According to scalar-relativistic CCSD(T), a pair of neutral C and Ge atoms in vacuum (lowest electronic state found, relative to the separate atoms) (remark: not checked against measurements) has a pair interaction energy at an interatomic distance of 0.125 Å of 9194.2 eV, a pair interaction energy at an interatomic distance of 0.15 Å of 6629.3 eV, a pair interaction energy at an interatomic distance of 0.2 Å of 3759.5 eV, a pair interaction energy at an interatomic distance of 0.25 Å of 2345.2 eV, a pair interaction energy at an interatomic distance of 0.3 Å of 1579.9 eV and a pair interaction energy at an interatomic distance of 0.35 Å of 1115.8 eV.

At the scalar-relativistic Hartree-Fock level, an isolated pair of neutral Se and Y atoms (lowest electronic state found, relative to the separate atoms) (remark: not checked against measurements) shows a pair interaction energy at an interatomic distance of 0.7 Å of 651.3 eV, a pair interaction energy at an interatomic distance of 0.8 Å of 401.7 eV, a pair interaction energy at an interatomic distance of 0.9 Å of 261.5 eV, a pair interaction energy at an interatomic distance of 1 Å of 174.2 eV, a pair interaction energy at an interatomic distance of 1.1 Å of 117.0 eV and a pair interaction energy at an interatomic distance of 1.2 Å of 79.02 eV.

According to scalar-relativistic PBE0, a pair of neutral Be and Mg atoms in vacuum (lowest electronic state found, relative to the separate atoms) (remark: not checked against measurements) has a pair interaction energy at an interatomic distance of 0.05 Å of 9945.3 eV, a pair interaction energy at an interatomic distance of 0.07 Å of 6378.2 eV, a pair interaction energy at an interatomic distance of 0.1 Å of 3826.6 eV, a pair interaction energy at an interatomic distance of 0.125 Å of 2697.4 eV, a pair interaction energy at an interatomic distance of 0.15 Å of 1986.4 eV and a pair interaction energy at an interatomic distance of 0.2 Å of 1185.7 eV.

At the scalar-relativistic Hartree-Fock level, a pair of neutral Nb and W atoms in vacuum (lowest electronic state found, relative to the separate atoms) (remark: not checked against measurements; lacks spin-orbit coupling, which matters here) shows a pair interaction energy at an interatomic distance of 1.1 Å of 134.6 eV, a pair interaction energy at an interatomic distance of 1.2 Å of 82.26 eV, a pair interaction energy at an interatomic distance of 1.3 Å of 50.14 eV, a pair interaction energy at an interatomic distance of 1.4 Å of 30.41 eV, a pair interaction energy at an interatomic distance of 1.5 Å of 18.55 eV and a pair interaction energy at an interatomic distance of 1.6 Å of 11.59 eV.

According to scalar-relativistic LDA, a pair of neutral C and Xe atoms in vacuum (lowest electronic state found, relative to the separate atoms) (remark: not checked against measurements) has a pair interaction energy at an interatomic distance of 1.6 Å of 3.610 eV, a pair interaction energy at an interatomic distance of 1.8 Å of 0.753 eV, a pair interaction energy at an interatomic distance of 2 Å of -0.346 eV, a pair interaction energy at an interatomic distance of 2.2 Å of -0.701 eV and a pair interaction energy at an interatomic distance of 2.4 Å of -0.736 eV.

At the scalar-relativistic ωB97M-V level, a pair of neutral Co and Br atoms in vacuum (lowest electronic state found, relative to the separate atoms) (remark: not checked against measurements) shows a pair interaction energy at an interatomic distance of 1.2 Å of 39.28 eV, a pair interaction energy at an interatomic distance of 1.3 Å of 24.05 eV, a pair interaction energy at an interatomic distance of 1.4 Å of 14.27 eV, a pair interaction energy at an interatomic distance of 1.5 Å of 7.840 eV, a pair interaction energy at an interatomic distance of 1.6 Å of 3.544 eV and a pair interaction energy at an interatomic distance of 1.8 Å of -0.990 eV.

According to scalar-relativistic MP2, a pair of neutral Mn and Au atoms in vacuum (lowest electronic state found, relative to the separate atoms) (remark: not checked against measurements) has a pair interaction energy at an interatomic distance of 0.3 Å of 10836.3 eV, a pair interaction energy at an interatomic distance of 0.35 Å of 7187.1 eV, a pair interaction energy at an interatomic distance of 0.9 Å of 257.1 eV, a pair interaction energy at an interatomic distance of 1 Å of 158.6 eV, a pair interaction energy at an interatomic distance of 1.1 Å of 99.89 eV and a pair interaction energy at an interatomic distance of 1.2 Å of 64.12 eV.

According to scalar-relativistic CCSD(T), a pair of neutral Cd and Lu atoms in vacuum (lowest electronic state found, relative to the separate atoms) (remark: not checked against measurements) has a pair interaction energy at an interatomic distance of 2.6 Å of 0.196 eV and a pair interaction energy at an interatomic distance of 2.8 Å of -0.155 eV.

According to scalar-relativistic ωB97M-V, a pair of neutral P and Mo atoms in vacuum (lowest electronic state found, relative to the separate atoms) (remark: not checked against measurements) has a pair interaction energy at an interatomic distance of 0.2 Å of 11394.3 eV, a pair interaction energy at an interatomic distance of 0.25 Å of 6975.6 eV, a pair interaction energy at an interatomic distance of 0.3 Å of 4567.0 eV, a pair interaction energy at an interatomic distance of 0.35 Å of 3170.6 eV, a pair interaction energy at an interatomic distance of 0.4 Å of 2278.8 eV and a pair interaction energy at an interatomic distance of 0.45 Å of 1631.8 eV.

At the scalar-relativistic MP2 level, a pair of neutral Cl and I atoms in vacuum (lowest electronic state found, relative to the separate atoms) (remark: not checked against measurements) shows a pair interaction energy at an interatomic distance of 0.4 Å of 2966.4 eV, a pair interaction energy at an interatomic distance of 0.45 Å of 2160.5 eV, a pair interaction energy at an interatomic distance of 0.5 Å of 1624.5 eV, a pair interaction energy at an interatomic distance of 0.6 Å of 964.3 eV, a pair interaction energy at an interatomic distance of 0.7 Å of 579.1 eV and a pair interaction energy at an interatomic distance of 0.8 Å of 365.8 eV.

According to scalar-relativistic ωB97M-V, a pair of neutral He and Ne atoms in vacuum (lowest electronic state found, relative to the separate atoms) (remark: the same calculation in r2SCAN missed its lab check on noble gases' repulsion below 80 eV) has a pair interaction energy at an interatomic distance of 0.25 Å of 328.8 eV, a pair interaction energy at an interatomic distance of 0.3 Å of 217.7 eV, a pair interaction energy at an interatomic distance of 0.35 Å of 150.6 eV, a pair interaction energy at an interatomic distance of 0.4 Å of 108.6 eV, a pair interaction energy at an interatomic distance of 0.45 Å of 81.75 eV and a pair interaction energy at an interatomic distance of 0.5 Å of 64.11 eV.

According to scalar-relativistic Hartree-Fock, a pair of neutral Ne and Al atoms in vacuum (lowest electronic state found, relative to the separate atoms) (remark: not checked against measurements; the basis may hold a barely bound electron too tightly) has a pair interaction energy at an interatomic distance of 0.125 Å of 6879.7 eV.

At the scalar-relativistic Hartree-Fock level, a pair of neutral C and Nb atoms in vacuum (lowest electronic state found, relative to the separate atoms) (remark: not checked against measurements) shows a pair interaction energy at an interatomic distance of 1.5 Å of 0.069 eV.

According to scalar-relativistic LDA, a pair of neutral Ne and Rb atoms in vacuum (lowest electronic state found, relative to the separate atoms) (remark: not checked against measurements) has a pair interaction energy at an interatomic distance of 1.1 Å of 44.97 eV, a pair interaction energy at an interatomic distance of 1.2 Å of 31.51 eV, a pair interaction energy at an interatomic distance of 1.3 Å of 22.18 eV, a pair interaction energy at an interatomic distance of 1.4 Å of 15.49 eV, a pair interaction energy at an interatomic distance of 1.5 Å of 10.68 eV and a pair interaction energy at an interatomic distance of 1.6 Å of 7.262 eV.

At the scalar-relativistic LDA level, a pair of neutral Ne and Kr atoms in vacuum (lowest electronic state found, relative to the separate atoms) (remark: the same calculation in r2SCAN missed its lab check on noble gases' repulsion below 80 eV) shows a pair interaction energy at an interatomic distance of 1 Å of 62.89 eV, a pair interaction energy at an interatomic distance of 1.1 Å of 42.79 eV, a pair interaction energy at an interatomic distance of 1.2 Å of 30.32 eV, a pair interaction energy at an interatomic distance of 1.3 Å of 21.99 eV, a pair interaction energy at an interatomic distance of 1.4 Å of 15.99 eV and a pair interaction energy at an interatomic distance of 1.5 Å of 11.50 eV.

According to scalar-relativistic LDA, an isolated pair of neutral Se and Os atoms (lowest electronic state found, relative to the separate atoms) (remark: not checked against measurements; lacks spin-orbit coupling, which matters here) has a pair interaction energy at an interatomic distance of 1.1 Å of 122.4 eV, a pair interaction energy at an interatomic distance of 1.2 Å of 74.31 eV, a pair interaction energy at an interatomic distance of 1.3 Å of 44.10 eV, a pair interaction energy at an interatomic distance of 1.4 Å of 24.97 eV, a pair interaction energy at an interatomic distance of 1.5 Å of 12.81 eV and a pair interaction energy at an interatomic distance of 1.6 Å of 5.148 eV.

At the scalar-relativistic MP2 level, a pair of neutral Sc and Cr atoms in vacuum (lowest electronic state found, relative to the separate atoms) (remark: not checked against measurements) shows a pair interaction energy at an interatomic distance of 2 Å of 1.443 eV.

According to scalar-relativistic MP2, an isolated pair of neutral Ti and Ag atoms (lowest electronic state found, relative to the separate atoms) (remark: not checked against measurements) has a pair interaction energy at an interatomic distance of 1.3 Å of 32.68 eV, a pair interaction energy at an interatomic distance of 1.4 Å of 20.80 eV, a pair interaction energy at an interatomic distance of 1.5 Å of 13.27 eV, a pair interaction energy at an interatomic distance of 1.6 Å of 8.485 eV, a pair interaction energy at an interatomic distance of 1.8 Å of 3.318 eV and a pair interaction energy at an interatomic distance of 2 Å of 0.679 eV.

At the scalar-relativistic CCSD(T) level, a pair of neutral N and Tl atoms in vacuum (lowest electronic state found, relative to the separate atoms) (remark: not checked against measurements; lacks spin-orbit coupling, which matters here) shows a pair interaction energy at an interatomic distance of 1.4 Å of 8.151 eV, a pair interaction energy at an interatomic distance of 1.5 Å of 4.338 eV, a pair interaction energy at an interatomic distance of 1.6 Å of 2.078 eV, a pair interaction energy at an interatomic distance of 1.8 Å of -0.114 eV and a pair interaction energy at an interatomic distance of 2 Å of -1.071 eV.

At the scalar-relativistic CCSD(T) level, a pair of neutral Be and As atoms in vacuum (lowest electronic state found, relative to the separate atoms) (remark: not checked against measurements) shows a pair interaction energy at an interatomic distance of 1.4 Å of 5.397 eV, a pair interaction energy at an interatomic distance of 1.5 Å of 2.899 eV, a pair interaction energy at an interatomic distance of 1.6 Å of 1.255 eV, a pair interaction energy at an interatomic distance of 1.8 Å of -0.291 eV and a pair interaction energy at an interatomic distance of 2 Å of -0.747 eV.

At the scalar-relativistic r2SCAN level, a pair of neutral Rb and Os atoms in vacuum (lowest electronic state found, relative to the separate atoms) (remark: not checked against measurements) shows a pair interaction energy at an interatomic distance of 0.35 Å of 9544.7 eV, a pair interaction energy at an interatomic distance of 0.4 Å of 6562.2 eV, a pair interaction energy at an interatomic distance of 0.45 Å of 4624.1 eV, a pair interaction energy at an interatomic distance of 0.5 Å of 3285.9 eV, a pair interaction energy at an interatomic distance of 0.6 Å of 1729.9 eV and a pair interaction energy at an interatomic distance of 0.7 Å of 987.8 eV.

According to scalar-relativistic CCSD(T), an isolated pair of neutral Sc and Os atoms (lowest electronic state found, relative to the separate atoms) (remark: not checked against measurements; lacks spin-orbit coupling, which matters here) has a pair interaction energy at an interatomic distance of 1.6 Å of 1.277 eV and a pair interaction energy at an interatomic distance of 1.8 Å of -2.227 eV.

According to scalar-relativistic PBE0, an isolated pair of neutral Ge and Re atoms (lowest electronic state found, relative to the separate atoms) (remark: not checked against measurements; lacks spin-orbit coupling, which matters here) has a pair interaction energy at an interatomic distance of 1 Å of 179.6 eV, a pair interaction energy at an interatomic distance of 1.1 Å of 113.3 eV, a pair interaction energy at an interatomic distance of 1.2 Å of 72.43 eV, a pair interaction energy at an interatomic distance of 1.3 Å of 46.49 eV, a pair interaction energy at an interatomic distance of 1.4 Å of 29.16 eV and a pair interaction energy at an interatomic distance of 1.5 Å of 17.56 eV.

At the scalar-relativistic LDA level, an isolated pair of neutral Ta and Pt atoms (lowest electronic state found, relative to the separate atoms) (remark: not checked against measurements) shows a pair interaction energy at an interatomic distance of 0.45 Å of 7494.3 eV, a pair interaction energy at an interatomic distance of 0.5 Å of 5268.2 eV, a pair interaction energy at an interatomic distance of 0.6 Å of 2657.6 eV, a pair interaction energy at an interatomic distance of 0.7 Å of 1446.6 eV, a pair interaction energy at an interatomic distance of 0.8 Å of 821.3 eV and a pair interaction energy at an interatomic distance of 0.9 Å of 478.9 eV.